DFT results

CoF3 (cobaltic fluoride) in I4/mcm | r²SCAN+U | electron effective mass m* 30.00 m0
AuZn3 in Pm-3n | r2SCAN | elastic shear modulus 29.4 GPa | Young modulus 81.4 GPa | Poisson's ratio ν 0.38 | volumetric mass density 10.8 g/cm^3 | bulk modulus (K) 117 GPa | universal elastic anisotropy (AU) 0.93
Ti2Ni2Cu2GaAl in P-4m2 | r2SCAN | interband ε2 at 0.5 eV 10 | interband ε2 at 0.75 eV 41 | interband ε2 at 1 eV 46 | interband ε2 at 1.25 eV 31 | interband ε2 at 1.5 eV 20 | interband ε2 at 2 eV 13
Tl3NdTm2Se6 in C2/m | r²SCAN+rVV10 shifted to the HSE06 gap | real part of the refractive index for E ∥ b at 589 nm 2.96 | refractive index along the a axis at 589 nm 2.96 | refractive index along c* at a wavelength of 589 nm 3.08
CsF4 in P21/c | r2SCAN | Cs 5p orbital occupancy per atom 6.0 | Cs 5p-band center vs. VBM (occupied states) -4.09 eV | F 2p orbital occupancy per atom 5.2 | F 2p-band center vs. VBM (occupied states) -1.98 eV
Co3Si in P63/mmc | r2SCAN | atomic volume 11 Å³ per atom
SrTaON2 in C2/m | r2SCAN | Vzz at the Sr nucleus 7.74 ×10²¹ V/m² | η of the EFG at Sr 0.11 | Sr quadrupolar coupling magnitude 57.1 MHz | highest Sr NQR frequency 9.51 MHz | Vzz at the Ta nucleus -16.6 ×10²¹ V/m² | η of the EFG at Ta 0.57
ordered In0.5Al0.5Sb in I-42d | r²SCAN+rVV10 shifted to the HSE06 gap | long-wavelength refractive index 3.39 | high-frequency dielectric constant ε∞ 11.5 | refractive index n (λ = 589 nm) 4.37 | Δn (long-wavelength limit) 0.031 | birefringence (λ = 589 nm) 0.043 | direct-transition absorption onset at α = 1 × 10⁴ cm⁻¹ 1.40 eV
C22H30CuN4O14S2 in P-1 | r²SCAN+rVV10 | mean N Bader volume 11.9 Å^3 | mean H Bader volume 3.9 Å^3 | mean Cu Bader volume 9.3 Å^3 | mean C Bader volume 9.9 Å^3 | mean O Bader volume 17.6 Å^3 | mean S Bader volume 5.0 Å^3
Rb3K3CrCl8 in C2/m | r²SCAN+U+rVV10 | magnetic moment per atom 0.3 μ_B/atom
Ba3Zn4Ga4 in Immm | r2SCAN | C_abs/V of a small sphere in water (400–700 nm) 21 μm²/μm³ | C_abs/V of a small sphere in water (700–1350 nm) 6.9 μm²/μm³
Co2MnO6 in Cmce | r²SCAN+U+rVV10 | Co 3d orbital occupancy per atom 6.9 | Co 3d-band center vs. VBM (occupied states) -3.64 eV | Mn 3d orbital occupancy per atom 4.8 | Mn 3d-band center vs. VBM (occupied states) -3.86 eV | O 2p orbital occupancy per atom 4.8 | O 2p-band center vs. VBM (occupied states) -3.04 eV
ScZrMo2C3 in Cm | r2SCAN | interband ε2 at 3 eV 13 | interband ε2 at 5 eV 9.8
Na2AcCrH8 in P-3m1 | r2SCAN | shortest Cr–H distance 1.70 angstrom | shortest Na–H distance 2.23 angstrom | shortest Ac–H distance 2.63 angstrom
C5H12O4 in I-4 | r²SCAN+rVV10 | mean C Bader volume 6.7 Å^3 | mean H Bader volume 4.6 Å^3 | mean O Bader volume 15.3 Å^3
CsAuI2Cl2 in P21/c | r²SCAN+rVV10 | atomic volume 41 Å³ per atom